DFT results

Compound	Space group	Functional	Result
NaLi2MoO3F3	R3	vdW-DF3-opt1	harmonic average of the effective mass of holes over crystal directions 4.028 m₀; shear modulus (VRH average) 32.80 GPa; Young's modulus (Voigt–Reuss–Hill average) 82.74 GPa; C11 106.1 GPa; C12 36.57 GPa; C13 31.33 GPa
trigonal Nb4O15Pb2Sr3	P3m1, no. 156	MACE-MPA-0 (machine-learned potential)	highest zone-center phonon frequency of the computed cell 817.3 1/cm